crystal	symmetry	theory	remark	(ħω_p,a)² [eV²]	square of the intraband plasma energy along the c axis [eV²]
C14 Os2Y	P6_3/mmc	r²SCAN + spin-orbit coupling	not checked against measurements; the lattice has imaginary phonons at 295 K in one or more functionals	8.61	15.9